Simulation summary

| Crystal | Space group | Theory | ΔHf [eV atom⁻¹] |
|---|---|---|---|
| In7NAs3P3 | R3m | MACE-MPA-0 (machine-learned potential) | -0.1 |